[In(SO4)(OH)(H2O)4] dissolved in water (octahedral, singlet, ligand bound by 1 sulfuryl O; ligand, in any protonation state: sulfate) was studied in ωB97M-V/SMD//B3LYP-D4 with no outer waters, where its Wiberg bond order from In to the ligand's sulfuryl O equals 0.40, its Wiberg bond order from In to hydroxide equals 0.61, its lowest Wiberg bond order from In to water equals 0.27 and its highest Wiberg bond order from In to water equals 0.29.